* MoMnBr$_{5}$ [C2/c]: r²SCAN average distance from the Br site to its 2 nearest neighbors 2.568 Å